Computed values

formula; symmetry; theory; surface energy γ [J/m^2]
CaPd2Al3(30-31); P6/mmm, hexagonal; r2SCAN; 1.30
Y2InGe2(210); P4/mbm, tetragonal; r2SCAN; 0.85